Task: estimate the GGA-PBEsol result for neutral antisite aluminum on the carbon sublattice in 211 MAX phase AlNb2C (32-atom cell).
Answer: average DOS within approximately ±0.4 eV of the Fermi level 0.374 states/eV per atom